Simulation summary

When the band of the antisymmetric Si-O stretch of O bonded to two Si (the lower in wavenumber of 2 such; one mode per cell) at the reacting site after the step O-H* + O-SiH3* → (O)2SiH2* + H2 (earlier: SiH3(NiPr2) binds at O-H and loses NiPr2 as HNiPr2) on a-SiO2 surface at a coverage of 4.1 OH/nm² (simulation cell of 1.5 nm²) is calculated with GGA-PBEsol (remark: such values missed their lab check in r2SCAN+rVV10; one small patch, and a learned potential made the glass; the product may have lower forms), the harmonic frequency is 1001 cm⁻¹. We ran PBEsol at r2SCAN's lattice on N on a lattice site (N_Si) in diamond cubic Si in Fd-3m (charge -1, C3v symmetry, local vibrational mode: the only one, 2-fold degenerate) and found that its harmonic frequency calculated in the 64-atom host supercell with one k-point is 676 cm⁻¹.